When CsK4BaMg8Ga8(NO)F48·2H2O [P1] (start: HSE06) is calculated with derived from G0W0 from HSE06, the G₀W₀ quasiparticle gap opening relative to HSE06 is 4.10 eV.

We ran derived from G0W0 from HSE06 on NaBrF2 [R-3m] and found that its G₀W₀ quasiparticle gap opening relative to HSE06 is 2.96 eV.

When Pt8ReO4(PO4)(SO4)6 [P2] is calculated with derived from G0W0 from HSE06, the G₀W₀ quasiparticle gap opening relative to HSE06 is 1.29 eV.

We ran derived from G0W0 from HSE06 on CaCdO2 [P4/mmm] and found that its G₀W₀ quasiparticle gap opening relative to HSE06 is 0.65 eV.

We ran derived from G0W0 from HSE06 on Na4CdO3 [P21/c] and found that its G₀W₀ quasiparticle gap opening relative to HSE06 is 1.22 eV.

We ran derived from G0W0 from HSE06 on β-NaN3 and found that its G₀W₀ quasiparticle gap opening relative to HSE06 is 2.97 eV.

When Sc2Ge2TeF13 [P-1] is calculated with derived from G0W0 from HSE06, the G₀W₀ quasiparticle gap opening relative to HSE06 is 0.64 eV.